First-principles data

Formula & Case & Method & Remark & O 1s core-electron binding energy (CEBE) from the adsorbate-free substrate's vacuum level on a scale anchored to one measured line [eV] & O 1s BE shift from the substrate signal [eV] \\
\hline
α-cristobalite SiO$_2$(101) surface with 4.9 single silanol groups per nm² & surface O atom (bonded to Si, and to Zr of the adsorbate; 0.1 Å above the adsorbate-free surface's top heavy atom) beside reacted Zr(NEt2)4 (turned into C16H42N4Zr (with H2 from the slab, on O)), 0.61 nm⁻² coverage & PBEsol ΔSCF on r2SCAN+rVV10 geometries & its lab check passed, but had no case like this; other products may be lower & 536.28 & -1.66 \\